First-principles data

When YFeGe2 (P21/m) is calculated with r²SCAN, the magnetization M is 0.0 Bohr magnetons per atom.